{"formula": "KAlVO4", "sg": "Cm, No. 8", "xc": "PBE+U", "maximum site-projected spin moment [Bohr magnetons]": 0.950}
{"formula": "GeBiSbTe4", "sg": "I-4m2, No. 119", "xc": "PBE", "formation enthalpy [eV per atom]": -0.04}
{"formula": "Pt2LiIn", "sg": "P4/mmm, No. 123", "xc": "r2SCAN", "calculated band gap [eV]": 0.00}
{"formula": "LiSnSb", "sg": "Cmc21", "xc": "PBEsol", "crystal density [g/cm3]": 5.617, "⟨dNN⟩ [Å]": 2.946, "unit-cell parameter a [Å]": 4.267, "b-axis lattice constant [Å]": 10.48, "lattice constant c [Å]": 6.541, "average of the 7 shortest interatomic distances from the Sn site [Å]": 3.084}
{"formula": "orthorhombic TiNiSi", "sg": "Pnma", "case": "+3% biaxial strain in the (001) plane", "xc": "PW91", "calculated band gap [eV]": 0.00}
{"formula": "ordered W0.5Mo0.5Se1.25Te0.75", "sg": "P3m1, No. 156", "xc": "LDA", "remark": "doubtful: it includes the strain energy of another functional's geometry", "formation enthalpy [eV per atom]": -0.40}
{"formula": "beta-MnO2", "sg": "P42/mnm, No. 136", "case": "+2% uniaxial strain along [001], other dimensions held", "xc": "MACE-MPA-0 (machine-learned potential)", "energy difference ΔE with respect to the unstrained lattice [meV per atom]": 3.947, "uniaxial stress (+ tensile, − compressive) [GPa]": 6.308}
{"formula": "TiWO4", "sg": "I-4m2, No. 119", "xc": "PBEsol", "average DOS within approximately ±0.2 eV of the Fermi level [states/eV per atom]": 0.309}
{"formula": "ordered In0.75Ga0.25N", "sg": "Cm, No. 8", "case": "-1.2% biaxial strain in the (100) plane", "xc": "PBEsol", "mean atomic volume [Å3/atom]": 14.2}
{"formula": "Bi", "sg": "Im-3m", "xc": "PBE", "remark": "doubtful: it includes the strain energy of another functional's geometry", "total-energy difference E − E_C2/m [meV per atom]": 79.71}
{"formula": "VCoSi", "sg": "F-43m, No. 216", "case": "+2% uniaxial strain along [001]", "xc": "PBE", "remark": "doubtful", "mean electronic dielectric constant ε∞": 28.56}
{"formula": "TaNbP2", "sg": "Pmm2", "case": "+0.8% uniaxial strain along [010]", "xc": "PBE", "mean atomic volume [Å3/atom]": 16.0}
{"formula": "Sr2PtPd3As4", "sg": "Cm, No. 8", "case": "+1.2% biaxial strain in the (001) plane", "xc": "PET-MAD-S 1.6 (machine-learned potential)", "mean atomic volume [Å3/atom]": 20.4}
{"formula": "SnPt2SSe5", "case": "sheet", "xc": "PBEsol", "remark": "doubtful: the k-points may have missed a band edge, or a crossing of bands", "electron affinity χ [eV]": 4.57}
{"formula": "Fe3Co3Si2", "sg": "R3m, No. 160", "case": "-4.5% biaxial strain in the (0001) plane", "xc": "WC", "remark": "doubtful", "average DOS within approximately ±0.2 eV of the Fermi level [states/eV per atom]": 0.605, "electron spin polarization in an energy window around EF [%]": -27.21}
{"formula": "LuTaO4", "sg": "P-4m2, No. 115", "case": "at 2.5 GPa", "xc": "HSE06@PBE", "calculated band gap [eV]": 4.51}
{"formula": "CoCu2", "sg": "I4/mmm, No. 139", "xc": "MEAM (force field)", "remark": "without LO-TO splitting", "highest Γ-point phonon frequency [cm⁻¹]": 213}
{"formula": "Si3C", "sg": "P21/m", "xc": "PET-OMAD-S (machine-learned potential)", "formation enthalpy [eV per atom]": 0.60}
{"formula": "NaAuTe", "sg": "Cmcm, No. 63", "case": "on the lattice of AgAuTe", "xc": "WC", "calculated band gap [eV]": 0.00}
{"formula": "CaMgCo2Al8", "sg": "Cmmm", "case": "+2% biaxial strain in the (001) plane", "xc": "PBE", "average DOS within approximately ±0.4 eV of the Fermi level [states/eV per atom]": 0.294, "energy difference ΔE with respect to the unstrained lattice [meV per atom]": 5.433, "mean in-plane normal stress in the tension-positive convention [GPa]": 2.393}
{"formula": "GeSe", "sg": "P63/mmc, No. 194", "xc": "PBE", "average DOS within approximately ±0.2 eV of the Fermi level [states/eV per atom]": 0.146}
{"formula": "CaNiVO4", "sg": "Pmmn, No. 59", "xc": "PBE+U", "unit-cell parameter a [Å]": 6.010, "b-axis lattice constant [Å]": 11.12, "lattice constant c [Å]": 5.122}
{"formula": "TiTaRu2Si4", "sg": "P2/m, No. 10", "xc": "PET-OMat-S (machine-learned potential)", "remark": "without LO-TO splitting", "highest Γ-point phonon frequency [cm⁻¹]": 420}
{"formula": "zinc-blende GeC", "sg": "F-43m", "case": "-1% biaxial strain in the (001) plane", "xc": "MACE-MPA-0 (machine-learned potential)", "mean atomic volume [Å3/atom]": 12.2}